orthorhombic intermetallic Dy₆Ni₂Ga (Immm, No. 71) was studied in r2SCAN, where its calculated density equals 8.88 g cm⁻³, its decomposition energy (negative if stable) equals 4 meV per atom and its Fermi-level density of states equals 0.82 per eV per atom.